Simulation summary

Formula	Space group	System	Theory	Remark	Result
amorphous oxide of In and Zn in the atomic ratio 2:1	-	Zn atom (bonded to 4 O at 1.90 to 2.02 Å) (the higher in coupling of 2 such), pristine, quenched model 8	HSE06 on r2SCAN geometries	such values missed their lab check; a learned potential made the glass	quadrupole coupling C_Q of ⁶⁷Zn 21.4 MHz
Ga vacancy near the interface between Al2O3 and Ga-terminated GaAs(001)	-	0.1 Å into the GaAs from interface 1, the upper cation-terminated (001) face of GaAs against Al2O3, site bonded to 2 As + 3 O	DFT-HSE06	one site in one model; this method missed its lab check	isotropic As-75 hyperfine coupling of the atom with the most spin (charge state -2) 566.0 MHz
amorphous oxide of Ga and Zn in the atomic ratio 2:1	-	O atom (of a hydroxyl; neighbours Ga at 1.94 Å (which has 4 O), Zn at 2.11 Å (4 O), Zn at 2.14 Å (4 O); H at 0.974 Å; 0.97 Å from the defect) at interstitial H (charge +1; as a hydroxyl; nearest metals Ga at 2.4 Å, Zn at 2.5 Å, Zn at 2.6 Å, Ga at 2.8 Å and Ga at 3.1 Å), spectrum broadened by 1 eV, photon energies calibrated using the experimental ZnO peak	r2SCAN with half a core hole	such values missed their lab check; a learned potential made the glass	onset of the O K-edge absorption (where the cross-section reaches 0.25 Mb) 534.67 eV; centroid of the O K-edge absorption (over 528 to 548 eV) 540.06 eV; peak energy of the O K-edge absorption (the only peak) 539.0 eV
polar o-phase (Pca21) Hf0.5Zr0.5O2 (111) film with 6 layers of metal ions and vacuum on both sides	-	polar axis c, Hf and Zr in alternate planes, with 1 × (OH⁻ added on the positive face and H⁺ added on the negative face), doped with 2 Y for Hf and 1 O vacancy per 45 Å² cell, dopants in the outermost cation layer at the polarization's positive face	one-shot HSE06 on r2SCAN+rVV10 orbitals and geometries	the same calculation in r2SCAN+rVV10 missed its lab check; includes a lasting rearrangement of the host; the doped film is only metastable with the dopants in the middle	segregation energy from the film's middle (negative if favorable) -1.193 eV per Y
lanthanum–scandium co-doped tetragonal ZrO2 (P42/nmc), on 6.25% and 6.25% of cation sites respectively, with 3.12% of O sites vacant as compensation	-	fully relaxed, single Zr28La2Sc2O62 SQS	DFT-HSE06	the same calculation in r2SCAN+rVV10 missed its lab check; the tetragonal cell is distorted, and is tetragonal only on average; the cell is held, and may deform if free; functionals disagree widely	mean static permittivity (at fixed strain) 32.4; lowest principal static permittivity (at fixed strain) 24.0; middle principal static permittivity (at fixed strain) 32.9; highest principal static permittivity (at fixed strain) 40.1
transition state of the gas-phase protolysis Ru(MeCp)2 + CH3OH → Ru(CH3O)(MeCp) + MeCpH	-	singlet path; MeCpH: 1-methylcyclopentadiene	ωB97X-D3(BJ)	-	H-C distance (forming bond) 1.28 Å; H-C Mayer bond order (forming bond) 0.61
bixbyite indium oxide	-	nickel at an interstitial site (Ni_i), defect charge +4, carrier-phonon scattering not included	r2SCAN + T-matrix and Boltzmann transport	this method missed its lab check on dopants that give free carriers; the defect's scattering is probably a little low	threshold defect concentration (lowering the lattice thermal conductivity at 300 K by 10%) 9.4e+18 cm⁻³; threshold defect concentration (lowering the lattice thermal conductivity at 300 K by 50%) 1.6e+20 cm⁻³
amorphous In-Zn oxide (In:Zn = 1:1)	-	In atom (bonded to 6 O at 2.09 to 2.30 Å), defect-free, quenched sample 6	DFT-r2SCAN	such values missed their lab check, which had only other elements; a learned potential made the glass	quadrupole coupling C_Q of ¹¹⁵In -151 MHz; field-gradient asymmetry η 0.81
magnesium oxide (MgO)	-	nitrogen–nitrogen complex (NO–NO), charge +2, spin 1, approx. D2h	DFT-HSE06	such values missed their lab check; not corrected for spin contamination; values under 150 MHz may be the supercell's	zero-field splitting D (spin-spin part only) 23996 MHz; size of the zero-field splitting E (spin-spin part only) 42 MHz
step HI* → H* + I* on the Si-terminated Mo3Si(110) surface with an I precoverage of 6.7 nm⁻²	-	slab area 1.35 × 10⁻¹⁴ cm² per cell	rev-vdW-DF2	not checked against measurements	reaction energy (each species adsorbed separately) -0.22 eV
amorphous 2:1:2 indium-gallium-zinc oxide	-	O atom (neighbours In at 2.06 Å (which has 4 O), In at 2.10 Å (6 O), In at 2.23 Å (5 O); 2.81 Å from the defect) at interstitial H (charge -1; as H on metal; nearest metals Zn at 1.6 Å, In at 1.9 Å, Ga at 3.4 Å, Zn at 3.5 Å and Zn at 3.5 Å)	LAK on r2SCAN geometries	such values missed their lab check; a learned potential made the glass; usually not the lowest form at this charge	quadrupole coupling C_Q of ¹⁷O 2.45 MHz; field-gradient asymmetry η 0.15
Al2SiO5 glass	-	reaction Al-O + HCl → Al-Cl + H-O of one molecule with one Al-O bond, one bond chosen for a low-lying TS, d(Al–O) = 1.92 Å, ∠Al–O–Al = 124° and 127° from this bond, 5 O on the attacked Al, 3 Al on the leaving O	r2SCAN+rVV10	this method missed its lab check on reaction energies; a learned potential made the glass; the search is unsure in glasses with a metal	free energy of reaction (each gas at 1 bar, 25 °C) -0.39 eV; free energy of reaction (each gas at 1 bar, 400 °C) 0.21 eV; free energy of reaction (each gas at 1 bar, 900 °C) 0.99 eV
gaseous SiH2(OMe2)	-	name: (dimethyl ether)dihydridosilicon	binary-encounter-Bethe (BEB) theory on G0W0 levels//ωB97X-D3(BJ)	this method missed its lab check	peak total electron-impact ionization cross section 12.8 Å²
Ge(100)-(2×1), with one H on each dimer atom	-	etch step (*Ge)2(*GeH)Ge(OH) + HF(g) → (*Ge)2GeF(OH) + *GeH2 (HF breaking the Ge-Ge dimer bond), 1.28 nm² cell	transition-state theory on r2SCAN+rVV10	this method missed its lab check on barriers	log10 of the rate of crossing the barrier in s⁻¹ (from the gas at 1 Torr, per free site, 250 °C) -5.3; log10 of the rate of crossing the barrier in s⁻¹ (from the gas at 1 Torr, per free site, 600 °C) -1.9; log10 of the rate constant of crossing the barrier in s⁻¹ (from the adsorbed state, 25 °C) -12.0; log10 of the rate constant of crossing the barrier in s⁻¹ (from the adsorbed state, 250 °C) -1.3; log10 of the rate constant of crossing the barrier in s⁻¹ (from the adsorbed state, 600 °C) 4.4
rhodium aluminide (RhAl)	#221	vanadium-on-rhodium substitution, element-rich limits at μi = μi(pure element) or where a vacancy formation energy reaches zero, other compounds neglected	DFT-r2SCAN	not checked against measurements	solution energy (Rh-rich, V from bulk V) 1.62 eV; solution energy (Al-rich, V from bulk V) -0.16 eV
amorphous oxide of In and Zn in the atomic ratio 1:2	-	O atom (bonded to 1 In and 3 Zn at 2.05 to 2.16 Å), pristine, quenched model 6	HSE06 on r2SCAN geometries	such values missed their lab check; a learned potential made the glass	quadrupole coupling C_Q of ¹⁷O 6.00 MHz
bare Cu2O(111) surface	-	surface Cu atom (bonded to O, and to Cl of the adsorbate; 0.7 Å below the adsorbate-free surface's top heavy atom; Cu-O 1.85 Å, Cu-adsorbate Cl 2.10 Å) beside reacted Si(nPr)Cl3 (split into C3H7Cl2Si (on Cu and O) and Cl (on Cu)), at a coverage of 0.81/nm²	r2SCAN ΔSCF on r2SCAN+rVV10 geometries	its lab check passed, but had no case like this; another termination may be more stable; the surface is metastable, as it has a lower form; includes a rearrangement of the slab; other products may be lower; less sure for a transition metal in a compound	core-level Cu 2p3/2 binding-energy shift (relative to the substrate's own line) 0.30 eV; initial-state part of the Cu 2p3/2 shift (relative to the substrate's own line) 0.12 eV; final-state (screening) part of the Cu 2p3/2 shift (relative to the substrate's own line) 0.18 eV
pristine Cu(100)	-	surface Cu atom (bonded to 8 Cu, and to C of the adsorbate; level with the adsorbate-free surface's top heavy atom; one of 4 alike) beside reacted W(CO)6 (split into C5O5W (on Cu) and CO (on Cu)), at a coverage of 0.99/nm²	r2SCAN+rVV10	other products may be lower	shortest bond length Cu-Cu 2.45 Å; longest bond length Cu-Cu 2.55 Å; bond length Cu-C (to the adsorbate) 2.10 Å
melt-quenched amorphous InGaZnO4 (quench rate 270 K/ps)	-	O atom (bonded to 3 In and 1 Zn; 3.51 Å from the defect) at an O vacancy with one H 2.3 Å away (charge -1; as H on metal; the missing O was bonded to 2 In and 2 Zn; the metals nearest to the vacant site are Zn at 1.6 Å, In at 1.8 Å, Zn at 1.9 Å, In at 2.3 Å and Ga at 3.4 Å)	DFT-r2SCAN	such values missed their lab check; a learned potential made the glass; it may ionize in a larger cell; metals trap two of the electrons, and in HSE06 such forms are almost never as stable as charge +1	quadrupole coupling C_Q of ¹⁷O 3.28 MHz; field-gradient asymmetry η 0.76
vanadium disilicide (VSi2)	#180	Br_i diffusion, stable configuration: substitutional Br on the Si sublattice plus the ejected Si atom	r2SCAN+rVV10 on rescaled r2SCAN geometries	not checked against measurements; the lowest interstitial has a host atom off its site, which may take a high barrier to reach; in the undisturbed crystal it would dissolve less, bind to vacancies much more strongly and perhaps move faster; the small cell strains the saddle, raising its energy	migration barrier for diffusion in three dimensions (without zero-point energy) 1.87 eV; migration barrier for diffusion in three dimensions (with zero-point energy from r2SCAN) 1.87 eV
As dangling bond (backed by one Al, one Ga and one In) with added SH near the interface of Al2O3 on As-terminated In0.5Ga0.5As(001)	-	depth 0.8 Å in In0.5Ga0.5As from interface 2, between its lower As-terminated (001) face and Al2O3	DFT-r2SCAN	one site in one model; the defect moves or rebonds away from this site; the site was built around H, so may be tight; a lower structure may be missing; the passivant also bonds to other atoms; includes a wider rearrangement of the stack; a nearby site is lower; a lower state of another sort isn't counted; not checked against measurements	binding energy (positive if bound) relative to a free SH radical (Fermi level at the VBM of In0.5Ga0.5As) 1.86 eV; binding energy (positive if bound) relative to a free SH radical (Fermi level at mid-gap of In0.5Ga0.5As) 1.96 eV
hydroxylated hexagonal La2O3(0001), with 10.0 OH per nm²	-	C atom (bonded to O and 2 C) of intact adsorbed hexafluoroacetylacetone (enol), coverage 0.83 per nm²	r2SCAN+rVV10	one of several forms of this termination; the surface is metastable, as it has a lower form; a bond of the surface opens	bond length C-O 1.30 Å; shortest bond length C-C 1.36 Å; longest bond length C-C 1.52 Å; height above the adsorbate-free surface's top heavy atom 1.9 Å
Ta(N(CH3)2)4(NH3)(ads) → Ta(N(CH3)2)3(NH3)(ads) + N(CH3)2(ads) on the N-terminated ε-TaN(10-11) surface	-	-	RPBE//rev-vdW-DF2	-	activation barrier from the adsorbed reactant 0.03 eV
hydroxylated β-Ga2O3(010) with 5.8 terminal and 5.8 bridging OH/nm²	-	reaction OH* + H2O2 → OOH* + H2O (surface group's replacement), slab model with a 1.37 nm² lateral cell	HSE06-D3(BJ)//r2SCAN+rVV10	not checked against measurements; the path ends above the lowest product, and the step's own rise may be far lower	overall barrier (largest rise from any state to a later one, desorption included) 1.34 eV